Mg3MnO2(BO3)2 (C2/m)
functional: DFT-HSE06
calculated band gap: 2.77 eV

Cl2 Li1 (P-1)
functional: DFT-HSE06
calculated band gap: 4.16 eV

Te4 V1 W1 (Cm)
functional: DFT-HSE06
calculated band gap: 0.00 eV

C10H10Cl4OTi2 (P21/c)
functional: DFT-HSE06
calculated band gap: 3.39 eV

Cl6 Co1 Ho1 Tl1 (P312)
functional: r2SCAN+U+rVV10
remark: 4f levels left out
calculated band gap: 2.92 eV

FeOF (P21)
functional: DFT-HSE06
calculated band gap: 3.53 eV

NaLiTb2Se4 (Imma)
functional: DFT-HSE06
remark: 4f levels left out
calculated band gap: 2.40 eV

Ge1 N2 Sr1 (I-42d)
functional: DFT-HSE06
calculated band gap: 3.91 eV